r²SCAN+U gives orthoferrite SmFeO<sub>3</sub> (at 600 K) an a-axis lattice thermal conductivity of 2.9 W/m-K, a κ<sub>lat</sub> (b axis) of 3.4 W/m-K and a κ<sub>L</sub>,c of 3.3 W/m-K.
r2SCAN predicts that AuInS (P21/c) (at 300 K) has a lattice thermal conductivity κ<sub>L</sub> of 7.6 W/m-K, an isotopically pure lattice thermal conductivity of 7.6 W/m-K, a lattice thermal conductivity of a polycrystal with 100 nm grains of 3.8 W/m-K, a thermal diffusivity α (lattice only) of 4.5 mm²/s, a C<sub>V</sub> of 1.68 MJ/(m³ K) and a heat-capacity-weighted mean anharmonic linewidth relative to frequency (%) of 0.96.
r²SCAN+rVV10 predicts that tetragonal AgMgZn<sub>2</sub>Se<sub>4</sub> (I-42m, tetragonal) (at 300 K) (remark: metallic, and in good metals electrons carry most of the heat; the lattice part leaves out scattering by electrons, so may be too high) has a lattice thermal conductivity κ<sub>L</sub> of 2.1 W/m-K, an isotopically pure lattice thermal conductivity of 2.1 W/m-K, a lattice thermal conductivity of a polycrystal with 100 nm grains of 1.5 W/m-K, a thermal diffusivity α (lattice only) of 1.3 mm²/s, a C<sub>V</sub> of 1.63 MJ/(m³ K) and a heat-capacity-weighted mean anharmonic linewidth relative to frequency (%) of 2.7.
r2SCAN predicts that monoclinic LiUO<sub>2</sub>(BO<sub>3</sub>) (P2<sub>1</sub>/c, monoclinic) (at 300 K) has a lattice thermal conductivity κ<sub>L</sub> of 3.2 W/m-K, an isotopically pure lattice thermal conductivity of 3.2 W/m-K, a lattice thermal conductivity of a polycrystal with 100 nm grains of 2.3 W/m-K, a thermal diffusivity α (lattice only) of 1.4 mm²/s, a C<sub>V</sub> of 2.27 MJ/(m³ K) and a heat-capacity-weighted mean anharmonic linewidth relative to frequency (%) of 2.6.
r²SCAN+rVV10 gives tetragonal RbGdTe<sub>4</sub> (P4/nbm, tetragonal) (at 300 K) an a-axis lattice thermal conductivity of 1.8 W/m-K, a κ<sub>lat</sub> (b axis) of 1.8 W/m-K and a κ<sub>L</sub>,c of 0.63 W/m-K.
r²SCAN+U gives monoclinic Ba<sub>2</sub>MnNbO<sub>6</sub> (C2/c, monoclinic) (at 600 K) a lattice thermal conductivity κ<sub>L</sub> of 3.0 W/m-K, an isotopically pure lattice thermal conductivity of 3.0 W/m-K, a lattice thermal conductivity of a polycrystal with 100 nm grains of 2.4 W/m-K, a thermal diffusivity α (lattice only) of 1.0 mm²/s, a C<sub>V</sub> of 2.91 MJ/(m³ K) and a heat-capacity-weighted mean anharmonic linewidth relative to frequency (%) of 4.4.
r²SCAN+rVV10 gives BaCa4Te5 (C2/m) (at 300 K) an a-axis lattice thermal conductivity of 3.8 W/m-K, a κ<sub>lat</sub> (b axis) of 4.5 W/m-K and a κ<sub>L</sub>,c of 3.9 W/m-K.
r²SCAN+rVV10 gives monoclinic BiAlS<sub>3</sub> (P2<sub>1</sub>/c, monoclinic) (at 300 K) a lattice thermal conductivity κ<sub>L</sub> of 1.8 W/m-K, an isotopically pure lattice thermal conductivity of 1.8 W/m-K, a lattice thermal conductivity of a polycrystal with 100 nm grains of 1.2 W/m-K, a thermal diffusivity α (lattice only) of 1.1 mm²/s, a C<sub>V</sub> of 1.57 MJ/(m³ K) and a heat-capacity-weighted mean anharmonic linewidth relative to frequency (%) of 2.6.
r2SCAN gives HfZrO4 (I41md) (at 300 K) an a-axis lattice thermal conductivity of 3.1 W/m-K, a κ<sub>lat</sub> (b axis) of 3.1 W/m-K and a κ<sub>L</sub>,c of 2.9 W/m-K.
r²SCAN+rVV10 gives Sb2S3 (P21/c) (at 600 K) a lattice thermal conductivity κ<sub>L</sub> of 0.94 W/m-K, an isotopically pure lattice thermal conductivity of 0.95 W/m-K, a lattice thermal conductivity of a polycrystal with 100 nm grains of 0.81 W/m-K, a thermal diffusivity α (lattice only) of 0.60 mm²/s, a C<sub>V</sub> of 1.56 MJ/(m³ K) and a heat-capacity-weighted mean anharmonic linewidth relative to frequency (%) of 4.2.
r2SCAN predicts that AlCrS3 (Pnma) (at 600 K) has an a-axis lattice thermal conductivity of 5.2 W/m-K, a κ<sub>lat</sub> (b axis) of 20 W/m-K and a κ<sub>L</sub>,c of 5.5 W/m-K.
r2SCAN predicts that olivine-type LiMgAsO<sub>4</sub> (at 300 K) has a lattice thermal conductivity κ<sub>L</sub> of 3.4 W/m-K, an isotopically pure lattice thermal conductivity of 3.4 W/m-K, a lattice thermal conductivity of a polycrystal with 100 nm grains of 2.7 W/m-K, a thermal diffusivity α (lattice only) of 1.2 mm²/s, a C<sub>V</sub> of 2.79 MJ/(m³ K) and a heat-capacity-weighted mean anharmonic linewidth relative to frequency (%) of 5.7.
r2SCAN predicts that monoclinic Ag<sub>2</sub>ZnIn<sub>2</sub>S<sub>5</sub> (Cm, monoclinic) (at 300 K) has a lattice thermal conductivity κ<sub>L</sub> of 1.3 W/m-K, an isotopically pure lattice thermal conductivity of 1.3 W/m-K, a lattice thermal conductivity of a polycrystal with 100 nm grains of 0.97 W/m-K, a thermal diffusivity α (lattice only) of 0.79 mm²/s, a C<sub>V</sub> of 1.63 MJ/(m³ K) and a heat-capacity-weighted mean anharmonic linewidth relative to frequency (%) of 2.8.
r2SCAN gives Na6WO6 (R-3) (at 600 K) an a-axis lattice thermal conductivity of 2.1 W/m-K, a κ<sub>lat</sub> (b axis) of 2.1 W/m-K and a κ<sub>L</sub>,c of 1.6 W/m-K.
r²SCAN+U predicts that monoclinic FeAu<sub>3</sub>O<sub>6</sub> (C2/m, monoclinic) (at 600 K) has an a-axis lattice thermal conductivity of 7.8 W/m-K, a κ<sub>lat</sub> (b axis) of 8.9 W/m-K and a κ<sub>L</sub>,c of 6.2 W/m-K.
r2SCAN gives tetragonal Zn<sub>5</sub>SeS<sub>4</sub> (I-4m2, tetragonal) (at 300 K) a lattice thermal conductivity κ<sub>L</sub> of 18 W/m-K, an isotopically pure lattice thermal conductivity of 19 W/m-K, a lattice thermal conductivity of a polycrystal with 100 nm grains of 6.6 W/m-K, a thermal diffusivity α (lattice only) of 9.7 mm²/s, a C<sub>V</sub> of 1.87 MJ/(m³ K) and a heat-capacity-weighted mean anharmonic linewidth relative to frequency (%) of 1.6.
r2SCAN gives trigonal Ag<sub>2</sub>InGaO<sub>4</sub> (P-3m1, trigonal) (at 300 K) an a-axis lattice thermal conductivity of 11 W/m-K, a κ<sub>lat</sub> (b axis) of 11 W/m-K and a κ<sub>L</sub>,c of 17 W/m-K.
r2SCAN predicts that tetragonal CaAlGeF (P4/nmm, tetragonal) (at 600 K) has an a-axis lattice thermal conductivity of 3.2 W/m-K, a κ<sub>lat</sub> (b axis) of 3.2 W/m-K and a κ<sub>L</sub>,c of 1.3 W/m-K.
r²SCAN+rVV10 gives CrS2 (R3m) (at 600 K) an a-axis lattice thermal conductivity of 33 W/m-K, a κ<sub>lat</sub> (b axis) of 33 W/m-K and a κ<sub>L</sub>,c of 1.6 W/m-K.
r²SCAN+rVV10 predicts that V3WSe8 (Cm) (at 600 K) has a lattice thermal conductivity κ<sub>L</sub> of 8.1 W/m-K, an isotopically pure lattice thermal conductivity of 8.2 W/m-K, a lattice thermal conductivity of a polycrystal with 100 nm grains of 5.3 W/m-K, a thermal diffusivity α (lattice only) of 4.1 mm²/s, a C<sub>V</sub> of 1.98 MJ/(m³ K) and a heat-capacity-weighted mean anharmonic linewidth relative to frequency (%) of 1.5.
r2SCAN gives orthorhombic Sm<sub>4</sub>O<sub>4</sub>Se<sub>3</sub> (Amm2, orthorhombic) (at 300 K) an a-axis lattice thermal conductivity of 5.5 W/m-K, a κ<sub>lat</sub> (b axis) of 6.9 W/m-K and a κ<sub>L</sub>,c of 2.8 W/m-K.
r2SCAN gives Ta3N5 (Cmcm) (at 600 K) a lattice thermal conductivity κ<sub>L</sub> of 6.6 W/m-K, an isotopically pure lattice thermal conductivity of 6.6 W/m-K, a lattice thermal conductivity of a polycrystal with 100 nm grains of 4.5 W/m-K, a thermal diffusivity α (lattice only) of 2.3 mm²/s, a C<sub>V</sub> of 2.93 MJ/(m³ K) and a heat-capacity-weighted mean anharmonic linewidth relative to frequency (%) of 4.5.
r²SCAN+rVV10 predicts that rhombohedral RbLaS₂ (R-3m) (at 300 K) has a lattice thermal conductivity κ<sub>L</sub> of 3.5 W/m-K, an isotopically pure lattice thermal conductivity of 3.5 W/m-K, a lattice thermal conductivity of a polycrystal with 100 nm grains of 2.6 W/m-K, a thermal diffusivity α (lattice only) of 2.7 mm²/s, a C<sub>V</sub> of 1.30 MJ/(m³ K) and a heat-capacity-weighted mean anharmonic linewidth relative to frequency (%) of 2.1.
r2SCAN gives cubic Na<sub>2</sub>WO<sub>4</sub> (at 600 K) a lattice thermal conductivity κ<sub>L</sub> of 1.4 W/m-K, an isotopically pure lattice thermal conductivity of 1.4 W/m-K, a lattice thermal conductivity of a polycrystal with 100 nm grains of 1.2 W/m-K, a thermal diffusivity α (lattice only) of 0.48 mm²/s, a C<sub>V</sub> of 2.85 MJ/(m³ K) and a heat-capacity-weighted mean anharmonic linewidth relative to frequency (%) of 6.8.